compound  case  functional  result
one Ga atom on free-standing monolayer 1H-MoSe2 with a vacancy of one Mo and three of its Se neighbours (cut from the upper face)  where it lands from above  r²SCAN+rVV10  Ga Bader charge 0.37 e; m_Hirshfeld(Ga) 0.06 μB; net magnetic moment (spin) 1 μB; shortest Ga-Se distance 2.91 Å; shortest Ga-Mo distance 3.00 Å
wurtzite GaN  (In_Ga–Ga_i) defect complex, defect charge of +3  r2SCAN  Ga Bader charge (mean of 3 atoms, 3.9 Å from defect centre) 1.57 e; net atomic charge from Bader analysis for one N atom 4.3 Å from the center of the defect -1.61 e